Calculated properties

formula	space group	system	experiment	method	remark	calculated band gap E_g [eV]
FI3	Cmc21	-	-	HSE06+D3	-	2.15
MgTi2O4	Fd-3m	+3% biaxial strain in the (110) plane, other dimensions held	-	r2SCAN+rVV10	-	0.00
ordered Mg1.5Zn0.5GeO4	R-3m	on the lattice of Mg3ZnSi2O8	-	DD-r2SCANH+SOC	-	6.60
CPbSiSn	R3m	-	-	TM	-	0.00
chalcopyrite As2GeZn	-	+1.2% biaxial strain in the (110) plane	unstrained As2GeZn (I-42d): band gap = 1.15 eV	hybrid DFT (HSE06)	-	0.87
Hf5FeS6	P-31m	-	-	hybrid DFT (HSE06)	not the ground state	0.00
V5Ni	Cmmm	at 4.5 GPa	-	DFT (PBEsol)	-	0.00
LaNbO6Pb2	I4/m	-	-	hybrid DFT (HSE06)	-	2.59
GaCl2I	C2/m	at 6 GPa	-	DD-RSH-CAM	-	5.12
Sc4ZnZr	P4/mmm	-	-	DFT (r2SCAN)	-	0.00
SSc2Se2	Immm	+3% biaxial strain in the (001) plane	-	DFT (r2SCAN)	-	1.05
OSr2Te	P4/nmm	-	-	HSEsol	-	2.75